| formula | symmetry | method | V/N [A^3/atom] |
|---|---|---|---|
| Ag1 B2 O6 Sr2 | C2/m | DFT (r2SCAN) | 12.6 |